DFT-r2SCAN run on Sc2ZrN (space group #71), neutral N monovacancy (V(N)), N-rich finished: defect formation energy = 4.51 eV
G₀W₀@r2SCAN run on Zn2AlO2N (space group #36) finished: calculated excess of the least direct gap over the band gap by G0W0, before the exciton = 0.00 eV
DD-r2SCANH run on CaS3O10 (space group #14) finished: excess of the least direct gap over the band gap by DD-r2SCANH = 0.00 eV
vdW-DF-cx run on Pb3Ti2O7 (space group #139) finished: net moment = 0.00 μB/atom
r2SCAN+rVV10 run on LiAuI4 (space group P21/c) finished: shear modulus = 9 GPa, Young's modulus = 22 GPa
r2SCAN+rVV10 run on KScS2 (space group #166) finished: net moment = 0.00 μB/atom
PET-MAD, on structures that it relaxed and DFT didn't run on La3Ni4Si4 (114) surface (space group #71) (remark: on (114), with the saddle 0.39 eV below the gas) finished: barrier to splitting gaseous H2 by a learned potential, which relaxed the structures = 0.00 eV
DFT-HSE06 run on Rb2ZrTe3 (space group P21/c) finished: calculated band gap = 0.85 eV